First-principles data

At the DFT-r2SCAN level, the Co_{Si} defect in β-SiC (remark: this charge state isn't settled) shows a Bader charge of the Co atom in charge state -1 of 0.86 e.